Relaxed structures from a DFT study of Sb on Nb's site at the 1/2⟨111⟩ screw dislocation in Nb (Im-3m)

They can include metastable forms and reference structures, such as a clean host or a free molecule. Learned potentials proposed many of the starting structures, and made any amorphous part.

The defect in the dipole's cell (Nb404Sb), relaxed in PBEsol with the first 222 atoms held:
405
Lattice="20.0833 -20.8592 1.4861 20.0833 20.8592 -1.4861 0 0 8.5031" pbc="T T T"
Nb 34.175 3.365 -0.151
Nb 6.013 5.881 -0.106
Nb 15.473 -1.025 0.122
Nb 30.237 1.029 0.224
Nb 10.142 3.651 0.221
Nb 30.234 5.734 0.209
Nb 27.484 -3.616 0.392
Nb 11.457 -8.085 0.644
Nb 11.462 -3.385 0.558
Nb 32.935 1.031 0.701
Nb 8.775 1.329 0.714
Nb 36.821 3.387 0.676
Nb 4.669 3.598 0.686
Nb 26.17 -1.316 1.019
Nb 18.139 -1.093 1.017
Nb 32.847 5.721 0.962
Nb 8.76 5.883 1.038
Nb 22.065 -3.538 1.114
Nb 18.024 -5.757 1.225
Nb 31.607 -1.334 1.165
Nb 7.447 -1.036 1.178
Nb 18.022 -15.104 1.255
Nb 22.016 -12.722 1.275
Nb 18.009 -10.43 1.293
Nb 22.019 -8.134 1.258
Nb 26.105 -5.878 1.344
Nb 14.088 -3.372 1.294
Nb 28.92 3.38 1.321
Nb 26.103 -10.428 1.428
Nb 14.072 -8.076 1.438
Nb 14.071 -12.788 1.451
Nb 35.56 1.017 1.526
Nb 3.401 1.272 1.47
Nb 10.148 -5.739 1.67
Nb 30.24 -3.655 1.658
Nb 10.145 -1.034 1.655
Nb 7.389 3.617 1.793
Nb 20.811 -1.182 1.946
Nb 31.551 3.379 1.945
Nb 20.809 -19.681 2.008
Nb 31.542 8.079 2.007
Nb 20.682 -5.812 2.14
Nb 24.762 -3.595 2.12
Nb 16.736 -3.391 2.119
Nb 28.871 -1.329 2.136
Nb 12.847 -1.041 2.131
Nb 20.678 -15.047 2.173
Nb 20.67 -10.429 2.211
Nb 16.691 -12.777 2.273
Nb 24.733 -12.705 2.3
Nb 24.736 -8.151 2.282
Nb 16.692 -8.084 2.259
Nb 12.761 -5.727 2.421
Nb 38.224 1.089 2.424
Nb 6.077 1.315 2.434
Nb 12.764 -10.432 2.472
Nb 28.852 -5.884 2.488
Nb 27.535 1.036 2.581
Nb 11.511 1.324 2.578
Nb 34.175 3.365 2.683
Nb 6.013 5.881 2.729
Nb 8.831 -3.384 2.768
Nb 23.49 -1.273 2.89
Nb 19.394 -3.457 3.008
Nb 15.473 -1.025 2.956
Nb 30.234 5.734 3.043
Nb 19.392 -17.403 3.054
Nb 19.336 -8.107 3.14
Nb 23.378 -5.862 3.127
Nb 30.237 1.029 3.058
Nb 10.142 3.651 3.055
Nb 15.39 -15.137 3.239
Nb 23.371 -14.994 3.162
Nb 19.334 -12.752 3.156
Nb 23.37 -10.428 3.205
Nb 15.388 -5.726 3.211
Nb 27.484 -3.616 3.227
Nb 15.38 -10.431 3.275
Nb 27.473 -12.699 3.39
Nb 27.478 -8.159 3.373
Nb 11.462 -3.385 3.392
Nb 11.457 -8.085 3.478
Nb 32.935 1.031 3.535
Nb 8.775 1.329 3.548
Nb 36.821 3.387 3.51
Nb 4.669 3.598 3.52
Nb 32.847 5.721 3.796
Nb 22.065 -3.538 3.949
Nb 26.17 -1.316 3.853
Nb 18.139 -1.093 3.851
Nb 8.76 5.883 3.872
Nb 22.059 -17.322 4
Nb 31.607 -1.334 3.999
Nb 7.447 -1.036 4.012
Nb 18.022 -15.104 4.089
Nb 22.016 -12.722 4.109
Nb 18.009 -10.43 4.128
Nb 22.019 -8.134 4.092
Nb 18.024 -5.757 4.059
Nb 14.088 -3.372 4.128
Nb 26.105 -5.878 4.179
Nb 28.92 3.38 4.155
Nb 14.071 -12.788 4.286
Nb 26.103 -10.428 4.262
Nb 14.072 -8.076 4.272
Nb 3.401 1.272 4.305
Nb 35.56 1.017 4.36
Nb 10.148 -5.739 4.504
Nb 30.24 -3.655 4.492
Nb 10.145 -1.034 4.489
Nb 7.389 3.617 4.627
Nb 20.809 -19.681 4.843
Nb 20.811 -1.182 4.78
Nb 31.551 3.379 4.78
Nb 31.542 8.079 4.841
Nb 20.678 -15.047 5.007
Nb 20.67 -10.429 5.046
Nb 20.682 -5.812 4.975
Nb 24.762 -3.596 4.954
Nb 16.736 -3.391 4.953
Nb 28.871 -1.329 4.97
Nb 12.847 -1.041 4.966
Nb 16.691 -12.777 5.107
Nb 24.733 -12.705 5.135
Nb 24.736 -8.151 5.116
Nb 16.692 -8.084 5.093
Nb 12.764 -10.432 5.306
Nb 28.852 -5.884 5.322
Nb 12.761 -5.727 5.255
Nb 38.224 1.089 5.258
Nb 6.077 1.315 5.268
Nb 27.535 1.036 5.416
Nb 11.511 1.324 5.412
Nb 34.175 3.365 5.518
Nb 8.831 -3.384 5.602
Nb 6.013 5.881 5.563
Nb 23.49 -1.273 5.725
Nb 19.394 -3.457 5.843
Nb 15.473 -1.025 5.79
Nb 19.392 -17.404 5.888
Nb 30.237 1.029 5.892
Nb 10.142 3.651 5.89
Nb 30.234 5.734 5.878
Nb 23.371 -14.994 5.996
Nb 19.334 -12.752 5.99
Nb 23.37 -10.427 6.039
Nb 19.336 -8.107 5.975
Nb 23.378 -5.862 5.961
Nb 15.388 -5.726 6.045
Nb 15.39 -15.137 6.073
Nb 15.38 -10.431 6.11
Nb 27.484 -3.616 6.061
Nb 27.473 -12.699 6.225
Nb 27.478 -8.159 6.207
Nb 11.462 -3.385 6.226
Nb 11.457 -8.085 6.313
Nb 36.821 3.387 6.344
Nb 32.935 1.031 6.37
Nb 8.775 1.329 6.382
Nb 4.669 3.598 6.355
Nb 32.847 5.721 6.63
Nb 26.17 -1.316 6.688
Nb 18.139 -1.093 6.686
Nb 8.76 5.883 6.706
Nb 22.059 -17.322 6.834
Nb 22.065 -3.538 6.783
Nb 31.607 -1.334 6.833
Nb 7.447 -1.036 6.847
Nb 18.022 -15.104 6.923
Nb 22.016 -12.722 6.943
Nb 22.019 -8.134 6.926
Nb 18.024 -5.757 6.894
Nb 18.009 -10.43 6.962
Nb 26.105 -5.878 7.013
Nb 14.088 -3.372 6.962
Nb 28.92 3.38 6.99
Nb 14.071 -12.788 7.12
Nb 26.103 -10.428 7.097
Nb 14.072 -8.075 7.106
Nb 3.401 1.272 7.139
Nb 35.56 1.017 7.195
Nb 10.148 -5.739 7.339
Nb 30.24 -3.655 7.327
Nb 10.145 -1.034 7.324
Nb 7.389 3.617 7.461
Nb 20.811 -1.182 7.614
Nb 31.551 3.379 7.614
Nb 20.809 -19.681 7.677
Nb 31.542 8.079 7.675
Nb 20.678 -15.047 7.841
Nb 20.682 -5.812 7.809
Nb 24.762 -3.595 7.789
Nb 16.736 -3.391 7.787
Nb 28.871 -1.329 7.804
Nb 12.847 -1.041 7.8
Nb 16.691 -12.777 7.942
Nb 20.67 -10.429 7.88
Nb 16.692 -8.084 7.927
Nb 24.733 -12.705 7.969
Nb 24.736 -8.151 7.951
Nb 12.764 -10.432 8.14
Nb 12.761 -5.727 8.089
Nb 38.224 1.089 8.092
Nb 6.077 1.315 8.103
Nb 28.852 -5.884 8.157
Nb 11.511 1.324 8.247
Nb 27.535 1.036 8.25
Nb 8.831 -3.384 8.437
Nb 23.49 -1.273 8.559
Nb 19.392 -17.403 8.723
Nb 19.394 -3.457 8.677
Nb 23.371 -14.994 8.831
Nb 19.334 -12.752 8.824
Nb 19.336 -8.107 8.809
Nb 23.378 -5.862 8.795
Nb 15.39 -15.137 8.907
Nb 15.38 -10.431 8.944
Nb 23.37 -10.427 8.874
Nb 15.388 -5.726 8.88
Nb 27.478 -8.159 9.042
Nb 27.473 -12.699 9.059
Nb 22.059 -17.322 9.669
Nb 20.985 17.401 -1.181
Nb 11.527 10.427 -0.656
Nb 27.617 10.428 -0.591
Nb 15.655 8.149 -0.398
Nb 23.681 8.085 -0.375
Nb 19.712 10.422 -0.367
Nb 15.657 12.699 -0.414
Nb 23.681 12.766 -0.39
Nb 19.694 5.814 -0.259
Nb 19.699 15.036 -0.29
Nb 23.645 3.387 -0.242
Nb 15.62 3.592 -0.24
Nb 19.571 1.176 -0.069
Nb 19.574 19.678 -0.132
Nb 10.148 8.155 0.206
Nb 36.98 -1.275 0.408
Nb 4.824 -1.02 0.352
Nb 26.31 8.071 0.441
Nb 14.252 10.424 0.435
Nb 26.31 12.784 0.428
Nb 14.274 5.873 0.536
Nb 26.294 3.368 0.585
Nb 22.373 5.719 0.639
Nb 18.371 8.14 0.632
Nb 22.36 10.424 0.59
Nb 18.373 12.709 0.615
Nb 22.374 15.13 0.609
Nb 18.322 17.322 0.712
Nb 31.62 -5.886 0.841
Nb 18.315 3.529 0.763
Nb 7.536 -5.725 0.917
Nb 22.243 1.087 0.862
Nb 14.211 1.31 0.859
Nb 35.714 -3.603 1.195
Nb 3.561 -3.392 1.202
Nb 28.926 8.079 1.235
Nb 12.902 8.153 1.341
Nb 12.906 12.697 1.324
Nb 24.992 10.426 1.441
Nb 12.895 3.61 1.487
Nb 24.996 5.721 1.503
Nb 16.952 10.426 1.488
Nb 21.076 12.796 1.535
Nb 24.994 15.132 1.476
Nb 17.006 5.866 1.586
Nb 21.075 8.052 1.551
Nb 17.012 14.984 1.553
Nb 10.15 -10.432 1.683
Nb 30.235 -8.16 1.674
Nb 20.986 3.448 1.704
Nb 20.989 17.403 1.658
Nb 24.909 1.02 1.756
Nb 16.89 1.265 1.822
Nb 34.366 -5.883 1.987
Nb 6.208 -3.371 2.03
Nb 11.529 5.88 2.225
Nb 11.525 10.425 2.184
Nb 27.622 10.428 2.235
Nb 34.305 -1.319 2.278
Nb 2.159 -1.092 2.289
Nb 27.622 5.722 2.293
Nb 15.639 8.144 2.43
Nb 15.641 12.705 2.413
Nb 23.69 12.773 2.437
Nb 28.855 -10.431 2.533
Nb 23.69 8.077 2.451
Sb 19.689 10.425 2.486
Nb 19.699 15.051 2.539
Nb 23.646 3.385 2.599
Nb 15.617 3.586 2.585
Nb 19.696 5.799 2.571
Nb 8.842 -8.083 2.707
Nb 19.574 19.679 2.704
Nb 19.571 1.175 2.766
Nb 32.991 -3.619 2.92
Nb 10.145 8.155 3.04
Nb 36.98 -1.273 3.242
Nb 4.823 -1.022 3.186
Nb 26.313 8.069 3.274
Nb 14.289 10.424 3.284
Nb 26.313 12.785 3.261
Nb 26.295 3.367 3.42
Nb 14.273 5.871 3.368
Nb 22.429 10.425 3.438
Nb 22.352 5.76 3.484
Nb 18.333 8.066 3.474
Nb 18.331 12.785 3.458
Nb 22.353 15.089 3.455
Nb 18.323 17.324 3.545
Nb 18.316 3.527 3.596
Nb 31.62 -5.887 3.676
Nb 22.243 1.086 3.696
Nb 14.211 1.31 3.696
Nb 7.536 -5.726 3.752
Nb 35.71 -3.597 4.02
Nb 3.563 -3.391 4.043
Nb 28.928 8.079 4.07
Nb 12.902 8.154 4.173
Nb 12.904 12.696 4.157
Nb 12.896 3.61 4.321
Nb 24.994 5.722 4.336
Nb 17.027 10.425 4.33
Nb 25.039 10.426 4.284
Nb 24.992 15.131 4.307
Nb 16.982 5.824 4.438
Nb 21.039 8.109 4.393
Nb 21.037 12.739 4.378
Nb 16.987 15.025 4.404
Nb 10.15 -10.432 4.519
Nb 30.232 -8.16 4.508
Nb 20.987 3.45 4.538
Nb 20.991 17.402 4.491
Nb 24.908 1.021 4.591
Nb 16.892 1.267 4.657
Nb 34.363 -5.883 4.819
Nb 6.208 -3.37 4.864
Nb 11.528 10.426 5.013
Nb 34.304 -1.319 5.115
Nb 2.159 -1.092 5.123
Nb 27.621 5.723 5.128
Nb 11.529 5.879 5.061
Nb 27.617 10.428 5.077
Nb 15.653 12.695 5.243
Nb 23.682 8.084 5.282
Nb 15.651 8.151 5.258
Nb 19.708 10.426 5.347
Nb 23.682 12.768 5.268
Nb 28.855 -10.431 5.368
Nb 23.645 3.388 5.428
Nb 15.619 3.59 5.427
Nb 19.697 5.813 5.399
Nb 19.701 15.037 5.367
Nb 8.843 -8.083 5.541
Nb 19.574 19.679 5.539
Nb 19.571 1.175 5.602
Nb 32.991 -3.62 5.755
Nb 10.147 8.156 5.874
Nb 4.823 -1.023 6.021
Nb 36.982 -1.274 6.077
Nb 26.308 8.067 6.114
Nb 14.278 10.424 6.118
Nb 26.309 12.788 6.101
Nb 14.272 5.877 6.207
Nb 26.294 3.367 6.254
Nb 22.357 5.748 6.319
Nb 18.365 8.132 6.3
Nb 22.365 10.424 6.26
Nb 18.367 12.716 6.284
Nb 22.36 15.103 6.29
Nb 18.319 3.533 6.434
Nb 18.326 17.319 6.384
Nb 31.62 -5.886 6.512
Nb 22.244 1.087 6.53
Nb 14.211 1.308 6.529
Nb 7.536 -5.727 6.587
Nb 35.713 -3.601 6.861
Nb 3.562 -3.393 6.871
Nb 28.927 8.081 6.904
Nb 12.906 8.154 7.006
Nb 12.91 12.697 6.989
Nb 25.006 10.426 7.107
Nb 24.992 15.127 7.139
Nb 12.898 3.61 7.156
Nb 24.993 5.727 7.167
Nb 21.043 8.105 7.224
Nb 17.017 10.424 7.161
Nb 21.044 12.744 7.209
Nb 17.007 14.994 7.224
Nb 30.234 -8.161 7.342
Nb 16.999 5.855 7.257
Nb 10.156 -10.432 7.353
Nb 24.91 1.018 7.425
Nb 20.982 3.45 7.368
Nb 16.89 1.267 7.491
Nb 34.363 -5.888 7.658
Nb 6.207 -3.37 7.699
Nb 34.303 -1.318 7.949
Nb 11.529 5.879 7.893
Nb 2.16 -1.093 7.957
Nb 27.621 5.722 7.961
Nb 28.854 -10.431 8.202
Nb 8.842 -8.085 8.376
Nb 32.993 -3.62 8.59

The defect in the perfect supercell (Nb215Sb), relaxed in PBEsol with the first 36 atoms held:
216
Lattice="21.3781 0 -0.9448 12.0252 20.8283 0 0 0 8.5031" pbc="T T T"
Nb 8.017 9.257 0
Nb 12.025 11.571 0
Nb 24.05 13.886 0
Nb 20.042 16.2 0
Nb 10.689 9.257 0.945
Nb 6.681 11.571 0.945
Nb 18.706 13.886 0.945
Nb 22.714 16.2 0.945
Nb 9.353 6.943 1.89
Nb 9.353 11.571 1.89
Nb 21.378 13.886 1.89
Nb 21.378 18.514 1.89
Nb 8.017 9.257 2.834
Nb 12.025 11.571 2.834
Nb 24.05 13.886 2.834
Nb 20.042 16.2 2.834
Nb 10.689 9.257 3.779
Nb 6.681 11.571 3.779
Nb 18.706 13.886 3.779
Nb 22.714 16.2 3.779
Nb 9.353 6.943 4.724
Nb 9.353 11.571 4.724
Nb 21.378 13.886 4.724
Nb 21.378 18.514 4.724
Nb 8.017 9.257 5.669
Nb 12.025 11.571 5.669
Nb 24.05 13.886 5.669
Nb 20.042 16.2 5.669
Nb 10.689 9.257 6.614
Nb 6.681 11.571 6.614
Nb 18.706 13.886 6.614
Nb 22.714 16.2 6.614
Nb 9.353 6.943 7.558
Nb 9.353 11.571 7.558
Nb 21.378 13.886 7.558
Nb 21.378 18.514 7.558
Nb 8.018 0.001 -0.001
Nb 3.997 2.317 0.001
Nb 12.024 2.314 0.009
Sb 20.042 2.314 0
Nb 8.017 4.629 0
Nb 16.027 4.631 -0.002
Nb 4.012 6.947 0.001
Nb 12.024 6.943 0.001
Nb 20.042 6.951 0
Nb 16.033 9.26 -0.008
Nb 24.052 9.263 0.006
Nb 20.042 11.573 -0.001
Nb 8.017 13.882 0.001
Nb 16.033 13.885 -0.001
Nb 12.026 16.194 0.001
Nb 28.057 16.194 -0.006
Nb 16.036 18.514 0.002
Nb 24.05 18.514 0
Nb 28.052 20.824 0
Nb 10.689 0 0.945
Nb 6.682 2.315 0.936
Nb 14.708 2.312 0.944
Nb 2.679 4.633 0.945
Nb 10.688 4.628 0.946
Nb 6.681 6.943 0.945
Nb 14.695 6.943 0.943
Nb 22.708 6.936 0.943
Nb 18.705 9.262 0.944
Nb 14.698 11.572 0.947
Nb 22.714 11.575 0.944
Nb 10.689 13.884 0.946
Nb 26.723 13.885 0.945
Nb 10.689 18.506 0.945
Nb 18.707 18.515 0.944
Nb 26.719 18.51 0.944
Nb 14.704 20.826 0.947
Nb 18.675 4.683 0.961
Nb 14.698 16.197 0.953
Nb 30.697 20.773 0.97
Nb 21.372 0.01 1.882
Nb 1.399 2.313 1.909
Nb 9.354 2.315 1.89
Nb 17.385 2.314 1.88
Nb 5.347 4.632 1.887
Nb 13.36 4.628 1.89
Nb 21.373 4.619 1.879
Nb 17.352 6.972 1.905
Nb 5.347 9.259 1.89
Nb 13.361 9.258 1.889
Nb 21.377 9.262 1.888
Nb 17.37 11.573 1.889
Nb 25.387 11.573 1.888
Nb 13.361 13.883 1.889
Nb 9.354 16.194 1.889
Nb 17.371 16.199 1.891
Nb 25.384 16.198 1.889
Nb 13.356 18.524 1.888
Nb 29.378 18.478 1.906
Nb 17.373 20.826 1.888
Nb 25.386 20.825 1.89
Nb 8.02 -0.001 2.834
Nb 16.04 0.001 2.829
Nb 4.044 2.316 2.848
Nb 12.028 2.314 2.834
Nb 8.018 4.63 2.834
Nb 16.041 4.62 2.829
Nb 24.044 4.628 2.828
Nb 4.01 6.946 2.833
Nb 12.025 6.944 2.837
Nb 20.044 6.939 2.829
Nb 16.033 9.257 2.832
Nb 24.049 9.258 2.832
Nb 20.042 11.574 2.835
Nb 8.016 13.883 2.835
Nb 16.034 13.888 2.836
Nb 12.025 16.197 2.834
Nb 28.058 16.197 2.835
Nb 16.036 18.513 2.833
Nb 24.05 18.512 2.837
Nb 20.042 2.315 2.862
Nb 2.666 0.002 3.775
Nb 10.689 0 3.779
Nb 18.708 -0.001 3.795
Nb 6.683 2.314 3.777
Nb 14.694 2.311 3.78
Nb 22.712 2.316 3.792
Nb 10.688 4.629 3.779
Nb 18.707 4.627 3.794
Nb 6.681 6.945 3.78
Nb 14.694 6.939 3.783
Nb 22.717 6.952 3.776
Nb 18.709 9.26 3.782
Nb 14.696 11.575 3.78
Nb 22.715 11.575 3.778
Nb 10.689 13.883 3.779
Nb 26.721 13.881 3.78
Nb 14.698 16.203 3.778
Nb 10.691 18.517 3.773
Nb 18.707 18.513 3.781
Nb 26.719 18.514 3.785
Nb 21.377 0.002 4.71
Nb 9.353 2.314 4.724
Nb 17.372 2.313 4.711
Nb 5.341 4.634 4.726
Nb 13.363 4.632 4.72
Nb 21.376 4.629 4.709
Nb 17.368 6.948 4.724
Nb 5.346 9.26 4.723
Nb 13.36 9.258 4.723
Nb 21.372 9.262 4.719
Nb 17.369 11.573 4.726
Nb 25.388 11.576 4.724
Nb 13.363 13.884 4.722
Nb 9.359 16.194 4.729
Nb 17.372 16.198 4.725
Nb 25.385 16.197 4.725
Nb 13.363 18.509 4.724
Nb 29.392 18.505 4.728
Nb 17.368 20.825 4.728
Nb 25.39 20.823 4.722
Nb 20.042 2.313 5.642
Nb 8.018 0 5.669
Nb 16.04 0.001 5.675
Nb 4.012 2.318 5.668
Nb 12.023 2.315 5.671
Nb 8.017 4.629 5.669
Nb 16.041 4.627 5.673
Nb 24.044 4.627 5.674
Nb 4.012 6.943 5.663
Nb 12.024 6.944 5.667
Nb 20.04 6.94 5.675
Nb 16.033 9.254 5.67
Nb 24.051 9.259 5.668
Nb 20.042 11.574 5.669
Nb 8.016 13.883 5.67
Nb 16.035 13.882 5.668
Nb 12.022 16.197 5.667
Nb 28.061 16.199 5.671
Nb 16.037 18.518 5.665
Nb 24.05 18.512 5.668
Nb 32.066 18.518 5.675
Nb 2.665 0.009 6.619
Nb 10.687 -0.001 6.614
Nb 18.711 0.009 6.625
Nb 6.678 2.315 6.614
Nb 14.662 2.313 6.6
Nb 22.699 2.315 6.623
Nb 10.686 4.63 6.614
Nb 18.712 4.619 6.621
Nb 6.681 6.945 6.611
Nb 14.695 6.944 6.615
Nb 22.731 6.979 6.597
Nb 18.706 9.26 6.614
Nb 14.697 11.569 6.613
Nb 22.715 11.574 6.613
Nb 10.689 13.883 6.613
Nb 26.722 13.884 6.616
Nb 14.699 16.2 6.616
Nb 18.706 18.513 6.611
Nb 26.721 18.511 6.615
Nb 17.307 2.315 7.54
Nb 21.413 4.684 7.534
Nb 13.379 18.485 7.544
Nb 5.346 0.001 7.558
Nb 9.352 2.314 7.558
Nb 5.345 4.632 7.558
Nb 13.358 4.631 7.56
Nb 17.375 6.933 7.56
Nb 5.347 9.259 7.559
Nb 13.36 9.258 7.557
Nb 21.377 9.263 7.559
Nb 17.37 11.574 7.559
Nb 25.386 11.572 7.558
Nb 13.361 13.884 7.559
Nb 9.354 16.194 7.56
Nb 17.37 16.199 7.559
Nb 25.384 16.198 7.559
Nb 29.401 18.521 7.56
Nb 25.384 20.825 7.561
Nb 12.056 20.774 8.487
